DFT results

r2SCAN meta-GGA gives SrNbAsO6 in P312, trigonal an ε(0) of 19.